- CaAgO2 in P4/mmm: MACE-MPA-0 (machine-learned potential) volume 14 Å³/atom